{"compound": "gamma-Ti3O5", "experiment": "Ti3O5 (C2/m): formation enthalpy = -586.9 kcal/mol (298 K)", "method": "r2SCAN", "ΔEf [eV atom⁻¹]": -3.23}
{"compound": "RuYCaSrO6", "space_group": "Pc, monoclinic", "method": "r2SCAN", "ΔEf [eV atom⁻¹]": -2.72}
{"compound": "YCu4Zn8", "space_group": "I4/mmm", "method": "r2SCAN", "ΔEf [eV atom⁻¹]": -0.23}
{"compound": "InRhCa4", "space_group": "F-43m, cubic", "method": "r2SCAN", "ΔEf [eV atom⁻¹]": -0.38}
{"compound": "Y8CN3", "space_group": "R-3m, rhombohedral", "method": "rev-vdW-DF2", "ΔEf [eV atom⁻¹]": -1.01}
{"compound": "SnPd3Sr3", "space_group": "Cmcm, orthorhombic", "method": "r²SCAN+rVV10", "ΔEf [eV atom⁻¹]": -0.68}
{"compound": "Al2Si4O12", "space_group": "P-1, triclinic", "method": "r²SCAN+rVV10", "ΔEf [eV atom⁻¹]": -2.90}
{"compound": "spinel Sc2CdSe4", "method": "r²SCAN+rVV10", "ΔEf [eV atom⁻¹]": -1.62}
{"compound": "CoHf6Sb2", "space_group": "P-62m, hexagonal", "method": "r2SCAN", "ΔEf [eV atom⁻¹]": -0.51}
{"compound": "ScNaGe2O6", "space_group": "C2/c, monoclinic", "method": "r2SCAN", "ΔEf [eV atom⁻¹]": -2.43}
{"compound": "ScLaS3", "space_group": "Pnma, orthorhombic", "method": "r2SCAN", "ΔEf [eV atom⁻¹]": -2.39}
{"compound": "weberite-type TaLa3O7", "space_group": "Cmcm, orthorhombic", "method": "r²SCANh", "ΔEf [eV atom⁻¹]": -3.67}
{"compound": "Ni3Ti5", "space_group": "Cmcm, orthorhombic", "method": "r2SCAN", "ΔEf [eV atom⁻¹]": -0.26}
{"compound": "AgFe", "space_group": "P4/mmm, tetragonal", "method": "r2SCAN", "ΔEf [eV atom⁻¹]": 0.39}
{"compound": "LaCa7N3", "space_group": "P3m1, trigonal", "method": "optB86b-vdW", "ΔEf [eV atom⁻¹]": -0.73}
{"compound": "MnMoZr", "space_group": "Imma, orthorhombic", "method": "r2SCAN", "ΔEf [eV atom⁻¹]": -0.11}
{"compound": "Y2SbSe", "space_group": "Pmmn", "method": "r2SCAN", "ΔEf [eV atom⁻¹]": -1.71}
{"compound": "TiNb4In", "space_group": "Cmmm", "method": "r2SCAN", "ΔEf [eV atom⁻¹]": -0.10}
{"compound": "GaSiO3", "space_group": "P-31m, trigonal", "method": "r²SCANh", "ΔEf [eV atom⁻¹]": -2.49}
{"compound": "GdO3H3", "space_group": "P63/m, hexagonal", "method": "r2SCAN", "ΔEf [eV atom⁻¹]": -2.06}
{"compound": "Al4SrNa2Si4O16", "space_group": "Iba2, orthorhombic", "method": "r2SCAN", "ΔEf [eV atom⁻¹]": -3.12}
{"compound": "Ti2AsTe2", "space_group": "R-3m", "method": "r2SCAN", "ΔEf [eV atom⁻¹]": -0.92}
{"compound": "Nb2S", "space_group": "P4/nmm, tetragonal", "method": "r2SCAN", "ΔEf [eV atom⁻¹]": -0.77}
{"compound": "Cu4YSi2", "space_group": "Cmmm, orthorhombic", "method": "r2SCAN", "ΔEf [eV atom⁻¹]": -0.42}